Compound & Space group & System & Functional & Remark & Result & measured \\
\hline
rock salt manganous oxide & No. 225 & (001) surface, 6.5 Å slab & optB88-vdW & not the ground state & work function Φ 3.07 eV & - \\
α′-CoFe & - & (110) surface, 5.9 Å slab & PBE & - & calculated energy gap 0.00 eV & bulk CoFe (phase not stated): band gap = 0 eV (metallic, no gap) \\
tetragonal In$_2$AsP & No. 115 & - & PBE & - & crystal density 4.969 g/cm³; avg. NN distance r$_{NN}$ 2.616 Å; mean P–neighbor distance (4 nearest neighbors) 2.601 Å; mean As–neighbor distance (4 nearest neighbors) 2.661 Å & - \\
GST-124 & - & neutral missing tellurium atom (v$_\text{Te}$) (next to 6 Sb) in a sheet, supercell size: 28 atoms & BLYP & doubtful & IP 4.27 eV & - \\
monoclinic Cd$_2$Al$_4$Se$_5$S$_3$ & No. 8 & - & LDA & doubtful & hole effective mass m$_h$* harmonically averaged over directions 0.593 m0 & - \\
BN & - & Ge substituting for B in a sheet, 1 in 16 & r²SCAN & doubtful & IP 5.44 eV & - \\
rhombohedral Bi$_2$AlGaO$_6$ & No. 146 & - & MACE-MPA-0 (machine-learned potential) & - & formation energy per atom -1.94 eV/atom & - \\
hexagonal BiPd & No. 194 & (11-20) surface, 8.5 Å slab & PBE & doubtful & mean density of states in a window of roughly ±0.2 eV centred on E$_F$ 0.569 states/eV per atom & - \\